Calculated properties

Q: What does PBEsol give for zinc blende Ga0.75Sc0.25N with In on 4.17% of the cation sites (stress-free, one quasi-random Ga34Sc12In2N48 cell) (remark: not checked against measurements)?
A: The energy relative to the wurtzite phase is 48.1 meV per formula unit.

Task: estimate the r2SCAN+rVV10 result for rocksalt-structured AlN with 8.33% of its cation sites taken by Ca and 4.17% by Ta (stress-free, one quasi-random Al42Ca4Ta2N48 cell) (remark: this method missed its lab check).
Answer: energy relative to the wurtzite phase 316.3 meV per formula unit

Task: estimate the r2SCAN+rVV10 result for layered hexagonal GaN co-doped with 16.7 cat% Ca and 8.33 cat% Ta, held flat (stress-free, one quasi-random Ga36Ca8Ta4N48 cell) (remark: not checked against measurements).
Answer: energy relative to the wurtzite phase 321.4 meV per formula unit

Q: What does r2SCAN+rVV10 give for layered hexagonal Al₀.₇₅Sc₀.₂₅N doped with 4.17 cat% La, held flat (stress-free, one quasi-random Al34Sc12La2N48 cell) (remark: not checked against measurements)?
A: The energy relative to the wurtzite phase is 174.4 meV per formula unit.

Task: estimate the r2SCAN+rVV10 result for cubic zinc-blende AlN with 8.33% of the cations substituted by Mg and 8.33% by Zr (stress-free, one quasi-random Al40Mg4Zr4N48 cell) (remark: not checked against measurements).
Answer: energy relative to the wurtzite phase 55.6 meV per formula unit

Q: What does PBEsol give for layered hexagonal GaN doped with 50 cat% In, held flat (stress-free, one quasi-random Ga24In24N48 cell) (remark: not checked against measurements)?
A: The energy relative to the wurtzite phase is 364.3 meV per formula unit.

Q: What does r2SCAN give for rock salt GaN with Li on 8.33% of the cation sites and Nb on 8.33% of the cation sites (stress-free, one quasi-random Ga40Li4Nb4N48 cell) (remark: the same calculation in r2SCAN+rVV10 missed its lab check)?
A: The energy relative to the wurtzite phase is 597.0 meV per formula unit.

Q: What does r2SCAN+rVV10 give for layered hexagonal AlN co-doped with 12.5 cat% Zn and 4.17 cat% Mo, held flat (stress-free, one quasi-random Al40Zn6Mo2N48 cell) (remark: not checked against measurements; a structure has almost no gap, so the k-mesh may be too coarse)?
A: The energy relative to the wurtzite phase is 188.5 meV per formula unit.

Task: estimate the HSE06 on r2SCAN+rVV10 geometries result for Cr-doped rocksalt AlN with 50% of the cation sites substituted (stress-free, one quasi-random Al24Cr24N48 cell) (remark: the same calculation in r2SCAN+rVV10 missed its lab check; a structure wasn't relaxed in its final electronic state; an electronic state is unsure; a structure has almost no gap, so the k-mesh may be too coarse; sensitive to the k-mesh or electronic state).
Answer: energy relative to the wurtzite phase -344.5 meV per formula unit

Q: What does LDA give for (Zn, O)-codoped rock-salt AlN with 8.33% of the cations replaced by Zn and 8.33% of the anions by O (stress-free, one quasi-random Al44Zn4N44O4 cell) (remark: the same calculation in r2SCAN+rVV10 missed its lab check)?
A: The energy relative to the wurtzite phase is 229.7 meV per formula unit.

Q: What does r2SCAN give for rocksalt-structured GaN with 8.33% of its cation sites taken by Ca and 8.33% by Si (stress-free, one quasi-random Ga40Ca4Si4N48 cell) (remark: the same calculation in r2SCAN+rVV10 missed its lab check)?
A: The energy relative to the wurtzite phase is 762.0 meV per formula unit.

Task: estimate the LDA result for rocksalt-structured AlN with 16.7% of its cation sites taken by Be and 16.7% by Hf (stress-free, one quasi-random Al32Be8Hf8N48 cell) (remark: the same calculation in r2SCAN+rVV10 missed its lab check).
Answer: energy relative to the wurtzite phase 138.8 meV per formula unit